## (001) Th₃FeI₃ surface (P2₁/m)
DFT (r2SCAN) results
remark: on (001), next to Th
barrier to splitting gaseous H2 in r2SCAN: 0.143 eV
energy of H2's fragments side by side in r2SCAN: -0.77 eV
transition-state energy for splitting H2 in r2SCAN: 0.14 eV

## Ga2GeSe (I-42d)
the study of doping limits (r²SCAN+rVV10, against HSE06's band edges) results
p-type doping limit above the valence-band top: 0.12 eV
n-type doping limit below the conduction-band bottom: 0.22 eV
lower doping limit: 0.12 eV

## ordered InAs₀.₅P₀.₅ (P4̄m2)
r²SCANh results
formation energy: -0.4 eV per atom

## Nb2B3 (Cmcm), (170) surface
DFT (r2SCAN) results
work function: 4.4 eV

## BaNd2NiO5 (Immm)
hybrid DFT (HSE06) results
remark: 4f moments left out
largest atomic moment: 1.64 μB
magnetisation: 0.00 T
lead of parallel spins over the best other order: -51 meV per magnetic atom

## WTaAgO₆ (Ima2)
DFT (r2SCAN) results
net magnetic moment: 0.0 μB per atom

## Ta₃NdO₉ (P2₁/m)
DFT (r2SCAN) results
bulk modulus: 146 GPa

## GaFe₄Mn (P1̄)
DFT (r2SCAN) results
density: 7.70 g/cm³
energy above competing phases: 50 meV/atom
cohesive energy: 4.17 eV/atom
states at Fermi level: 0.57 per eV per atom